Computed values

[GGA-PBEsol] LaLuTa2O8 (C2): hole eff. mass (directional harmonic avg.) = 2.023 m0
[r²SCAN] Y3CF5 (P-62m, #189), at a pressure of 2 GPa (remark: doubtful): hole eff. mass (directional harmonic avg.) = 0.624 m0